crystal	symmetry	system	method	remark	result	expt.
FePbLiF6	P-31c, trigonal	-	PBE+U	-	largest spin moment on one atom 4.420 μB	-
Bi2CdTe4	-	free-standing 2D crystal, lattice parameters set to MnBi2Te4 values	DFT-HSE06	-	electron affinity 4.23 eV	-
Al8Te4Se3S	P3m1	-3.6% biaxial strain in the (0001) plane, other dimensions held	r2SCAN+D3(BJ)	-	calculated band gap 0.86 eV	-
FeRuBi2O6	C2/m, monoclinic	-	DFT-PBEsol	-	net moment 0.46 μB per atom	-
cubic indium(III) nitride	-	-	GFN1-xTB (tight binding)	-	bulk modulus 77 GPa	InN (wurtzite, P63mc): bulk modulus 125.5 GPa (fitted with unusually high pressure derivative 12.7, angle-dispersive X-ray diffraction)
Ni3CoSi8	Cmmm, orthorhombic	+2% (001) biaxial strain	DFT-PBE	-	volume 13.5 Å³ per atom	-
NiSi2	Fm-3m	-	optB88-vdW	-	lowest optical phonon at the zone centre (negative if imaginary) 298.2 cm⁻¹	-
Ge3SiO8	P2	-	GLLB-SC	-	hole mass (harmonic mean over directions) 1.143 m_e	-
ordered HgSe0.2Te0.8	I-4, tetragonal	-	DFT (LDA)	-	calculated band gap 0.00 eV	-
ordered Ge0.625Si0.375	P3m1, trigonal	pressurized to 1 GPa	DFT-PBEsol	-	volume 21.3 Å³ per atom	-
alpha-NiS	P63/mmc	-1.2% biaxial strain in the (11-20) plane	DFT-PBEsol	-	density of states within about 0.2 eV of the Fermi level 0.610 states/eV per atom; energy relative to the unstrained cell 1.931 meV/atom; mean in-plane stress, positive in tension -2.032 GPa	-
β-germanium(IV) nitride	P63/m, hexagonal	-3.6% (0001) biaxial strain	HSE06@PBE	-	calculated smallest direct gap 4.158 eV	-
Pb6C5Ge	P3m1, trigonal	-	r2SCAN+rVV10	doubtful: it includes the strain energy of another functional's geometry	energy of formation 1.29 eV per atom	-
ordered Ge0.625Sn0.375	P3m1, trigonal	-	PET-OMAD-S (machine-learned potential)	-	volume 27.1 Å³ per atom	-
In2AlGaP3As	Pmm2	-	DFT-PBE	-	calculated band gap 0.83 eV	-
wurtzite zinc(II) selenide	P63mc, hexagonal	+1.5% (0001) biaxial strain	GW (G₀W₀@PBE)	-	calculated band gap 2.34 eV	unstrained ZnSe (wurtzite, P63mc): band gap 2.8 eV